{"formula": "a free-standing (111) film of 6 cation layers cut from monoclinic (P21/c) ZrO2", "case": "bare, doped with 1 La for Zr and 1 interstitial H per 49 Å² cell, dopants in the outermost cation layer", "xc": "PBEsol on r2SCAN+rVV10 geometries", "remark": "not checked against measurements", "solution energy (taking up hexagonal La2O3 and H2O and giving off monoclinic ZrO2) [eV per La]": -1.704, "change on doping in the vacuum-level step (face near the dopants minus far face) [eV]": -0.95}